Simulation summary

1. Zn_Hf defect near the interface between amorphous HfO2 and the amorphous InGa3Zn2O8 beneath it, a-HfO2 side, 1.7 Å from interface 1, site with 6 O nearest neighbors: HSE (remark: one site in one model; a metastable level; involves a charge at which the stack's own anions bond to each other; not converged with the cell's size; this method missed its lab check) thermodynamic charge-state transition energy (0/-1) measured from the valence band top of amorphous InGa3Zn2O8 2.65 eV, energy from the 0/-1 transition level up to the amorphous InGa3Zn2O8 CBM 0.21 eV, thermodynamic charge-state transition energy (0/-1) measured from the valence band top of amorphous HfO2 2.10 eV, energy from the 0/-1 transition level up to the amorphous HfO2 CBM 3.45 eV